DFT results

When an O atom (bonded to 1 In, 1 Ga and 1 Zn at 1.86 to 2.08 Å) in amorphous In-Ga-Zn oxide (In:Ga:Zn = 2:1:2) (defect-free, quenched sample 5) is calculated with r2SCAN with semicore states (remark: such values missed their lab check; a learned potential made the glass), the C_Q (e²qQ/h) of ¹⁷O is 5.82 MHz. We ran LAK on r2SCAN geometries on an O atom (bonded to 3 In at 2.07 to 2.12 Å) in a-In-Ga-O (cation ratio In:Ga = 2:1) (defect-free, quenched sample 3) (remark: such values missed their lab check; a learned potential made the glass) and found that its C_Q (e²qQ/h) of ¹⁷O is 5.88 MHz. We ran LAK on r2SCAN geometries on an O atom (bonded to 2 In and 2 Zn; 2.86 Å from the defect) at an O vacancy with one H 2.1 Å away (charge -1; as H on metal; the missing O was bonded to 2 In, 1 Ga and 1 Zn; the metals nearest to the vacant site are In at 1.3 Å, In at 2.1 Å, Ga at 2.3 Å, Zn at 2.7 Å and Ga at 3.4 Å) in amorphous InGaZnO4 (cooled at 3 K/ps) (remark: such values missed their lab check; a learned potential made the glass; metals trap two of the electrons, and in HSE06 such forms are almost never as stable as charge +1) and found that its C_Q (e²qQ/h) of ¹⁷O is 2.86 MHz. We ran r2SCAN on an O atom (bonded to 2 Ga and 1 Zn; 2.45 Å from the defect) at an O vacancy with one H 3.0 Å away (charge -1; as H on metal; the missing O was bonded to 2 Ga and 2 Zn; the metals nearest to the vacant site are Ga at 1.1 Å, Ga at 1.7 Å, Zn at 2.5 Å, Ga at 3.2 Å and Zn at 3.4 Å) in amorphous Ga-Zn oxide (Ga:Zn = 2:1) (remark: such values missed their lab check; a learned potential made the glass; metals trap two of the electrons; includes a lasting rearrangement of the glass) and found that its C_Q (e²qQ/h) of ¹⁷O is 4.96 MHz and its EFG asymmetry parameter η is 0.41. We ran HSE06 on r2SCAN geometries on an O atom (neighbours In at 2.07 Å (which has 6 O), In at 2.17 Å (6 O), In at 2.18 Å (5 O), In at 2.30 Å (5 O); 3.93 Å from the defect) at an O vacancy holding one H (charge -1; as H on metal; the missing O was bonded to 4 In; nearest metals In at 2.0 Å, In at 2.2 Å, In at 2.3 Å, In at 2.6 Å and Zn at 3.5 Å) in a-In-Zn-O (cation ratio In:Zn = 2:1) (remark: such values missed their lab check; a learned potential made the glass; it may ionize in a larger cell; metals trap two of the electrons, and in HSE06 such forms are almost never as stable as charge +1) and found that its C_Q (e²qQ/h) of ¹⁷O is -2.37 MHz and its EFG asymmetry parameter η is 0.53. When an O atom (bonded to 1 Ga and 3 Zn; 2.59 Å from the defect) at an O vacancy holding one H (charge -1; as H on metal; the missing O was bonded to 1 In and 2 Zn; nearest metals Zn at 1.2 Å, In at 1.8 Å, Zn at 2.0 Å, Zn at 3.2 Å and Zn at 3.3 Å) in In-Ga-Zn oxide (amorphous, 2:1:3 metal atomic ratio) is calculated with r2SCAN (remark: such values missed their lab check; a learned potential made the glass; it may ionize in a larger cell; metals trap two of the electrons, and in HSE06 such forms are almost never as stable as charge +1), the C_Q (e²qQ/h) of ¹⁷O is -2.29 MHz and the EFG asymmetry parameter η is 0.62. When an O atom (bonded to 2 In and 1 Ga; 3.31 Å from the defect) at an O vacancy (charge 0; the missing O was bonded to 1 In and 2 Ga; nearest metals Ga at 1.4 Å, In at 1.9 Å, Ga at 2.2 Å, In at 3.6 Å and Ga at 3.7 Å) in amorphous In-Ga oxide (In:Ga = 1:1) is calculated with r2SCAN (remark: such values missed their lab check; a learned potential made the glass), the C_Q (e²qQ/h) of ¹⁷O is 5.20 MHz and the EFG asymmetry parameter η is 0.06. We ran r2SCAN on an O atom (bonded to 3 In and 1 Zn; 2.75 Å from the defect) at an O vacancy with one H 2.6 Å away (charge -1; as H on metal; the missing O was bonded to 2 In and 2 Zn; the metals nearest to the vacant site are In at 1.6 Å, In at 1.9 Å, Zn at 2.6 Å, Zn at 2.7 Å and Zn at 2.9 Å) in In-Ga-Zn oxide (amorphous, 5:1:6 metal atomic ratio) (remark: such values missed their lab check; a learned potential made the glass; it may ionize in a larger cell; metals trap two of the electrons, and in HSE06 such forms are almost never as stable as charge +1) and found that its C_Q (e²qQ/h) of ¹⁷O is 1.67 MHz and its EFG asymmetry parameter η is 0.77. We ran r2SCAN on an O atom (bonded to 2 In, 1 Ga and 1 Zn; 3.76 Å from the defect) at interstitial H (charge +1; as a hydroxyl; nearest metals In at 2.4 Å, Zn at 2.6 Å, In at 2.6 Å, In at 2.9 Å and Ga at 3.0 Å) in amorphous In-Ga-Zn oxide (In:Ga:Zn = 3:1:1) (remark: such values missed their lab check; a learned potential made the glass) and found that its C_Q (e²qQ/h) of ¹⁷O is -2.10 MHz and its EFG asymmetry parameter η is 0.41. We ran LAK on r2SCAN geometries on an O atom (bonded to 1 In, 1 Ga and 1 Zn; to 1 In, 1 Ga and 2 Zn without the defect; 2.65 Å from the defect) at two interstitial H from a split H2 (charge 0; as one H on metal and a hydroxyl; the metals nearest to either H are Zn at 1.6 Å, Zn at 1.9 Å, Ga at 2.3 Å, Zn at 2.5 Å and In at 2.7 Å) in In-Ga-Zn oxide (amorphous, 3:1:2 metal atomic ratio) (remark: such values missed their lab check; a learned potential made the glass; includes a lasting rearrangement of the glass) and found that its C_Q (e²qQ/h) of ¹⁷O is 4.91 MHz. When an O atom (bonded to 2 In and 1 Ga; 3.50 Å from the defect) at an O vacancy holding one H (charge +1; as H on metal; the missing O was bonded to 1 In, 1 Ga and 2 Zn; nearest metals Ga at 1.8 Å, Zn at 2.2 Å, In at 2.5 Å, Zn at 2.9 Å and Ga at 3.2 Å) in amorphous In-Ga-Zn oxide (In:Ga:Zn = 1:1:2) is calculated with r2SCAN (remark: such values missed their lab check; a learned potential made the glass), the C_Q (e²qQ/h) of ¹⁷O is 3.61 MHz and the EFG asymmetry parameter η is 0.68. When an O atom (bonded to 2 In, 1 Ga and 1 Zn at 1.96 to 2.41 Å) in In-Ga-Zn oxide (amorphous, 4:1:1 metal atomic ratio) (defect-free, quenched sample 5) is calculated with r2SCAN with semicore states (remark: such values missed their lab check; a learned potential made the glass), the C_Q (e²qQ/h) of ¹⁷O is 2.94 MHz.